Task: estimate the PBEsol result for cubic MgTiIrZn in #216.
Answer: elastic tensor component C44 81.96 GPa, direction-averaged Drude plasma frequency 3.920 eV, ρ × λ (directional average) 10.99 10⁻¹⁶ Ω m², νH 0.346, polycrystalline longitudinal sound velocity 4.832 km/s and transverse sound velocity vt of the polycrystalline aggregate 2.347 km/s

Task: estimate the MACE-MPA-0 (machine-learned potential) result for tetragonal NaLiSO₄ in #82.
Answer: elastic tensor component C44 14.49 GPa, νH 0.337, polycrystalline longitudinal sound velocity 5.117 km/s, transverse sound velocity vt of the polycrystalline aggregate 2.538 km/s and Debye temperature (elastic) 350.4 K

Q: What does PBEsol give for trigonal LaZrCu₂Sb₂ in #164?
A: The elastic tensor component C44 is 70.65 GPa, the direction-averaged Drude plasma frequency is 2.967 eV, the in-plane Drude plasma frequency is 2.881 eV, the c-axis unscreened plasma energy is 3.134 eV, the ρ × λ (directional average) is 24.16 10⁻¹⁶ Ω m² and the basal-plane ρλ is 25.83 10⁻¹⁶ Ω m².

Task: estimate the PET-MAD-S 1.6 (machine-learned potential) result for tetragonal TiPtAuLi in #119.
Answer: elastic tensor component C44 38.63 GPa, νH 0.424, polycrystalline longitudinal sound velocity 3.546 km/s, transverse sound velocity vt of the polycrystalline aggregate 1.290 km/s and Debye temperature (elastic) 176.0 K

Q: What does PBEsol give for CaTl2GeSe4 in I-42m?
A: The elastic tensor component C44 is -3.07 GPa.

Task: estimate the PBEsol result for tetragonal zircon BiVO₄ in #141.
Answer: elastic tensor component C44 35.32 GPa, νH 0.362, polycrystalline longitudinal sound velocity 5.224 km/s, transverse sound velocity vt of the polycrystalline aggregate 2.429 km/s and Debye temperature (elastic) 335.9 K

Task: estimate the PBEsol result for cubic Sr₂AuP in #225.
Answer: elastic tensor component C44 24.30 GPa, νH 0.249, polycrystalline longitudinal sound velocity 3.730 km/s, transverse sound velocity vt of the polycrystalline aggregate 2.157 km/s and Debye temperature (elastic) 242.6 K

Task: estimate the PET-MAD-S 1.6 (machine-learned potential) result for Sr3S2Se in P-3m1.
Answer: elastic tensor component C44 39.70 GPa, νH 0.232, polycrystalline longitudinal sound velocity 4.889 km/s, transverse sound velocity vt of the polycrystalline aggregate 2.890 km/s and Debye temperature (elastic) 311.4 K

Q: What does SevenNet-l3i5 (machine-learned potential) give for tetragonal ZrTi₂CuO in #140?
A: The elastic tensor component C44 is 32.87 GPa and the νH is 0.364.

Q: What does SevenNet-l3i5 (machine-learned potential) give for tetragonal ordered Ti₀.₅Hf₀.₅Ir in #123?
A: The elastic tensor component C44 is 14.12 GPa, the νH is 0.463, the polycrystalline longitudinal sound velocity is 3.612 km/s, the transverse sound velocity vt of the polycrystalline aggregate is 0.954 km/s and the Debye temperature (elastic) is 127.5 K.

Task: estimate the AM05 result for L12 TiNi3 in Pm-3m.
Answer: elastic tensor component C44 130.6 GPa, νH 0.286, polycrystalline longitudinal sound velocity 6.548 km/s, transverse sound velocity vt of the polycrystalline aggregate 3.586 km/s and Debye temperature (elastic) 531.6 K

Task: estimate the PET-OMat-S (machine-learned potential) result for rhombohedral NiWF₆ in #148.
Answer: elastic tensor component C44 31.93 GPa, νH 0.167, polycrystalline longitudinal sound velocity 3.130 km/s, transverse sound velocity vt of the polycrystalline aggregate 1.978 km/s and Debye temperature (elastic) 267.2 K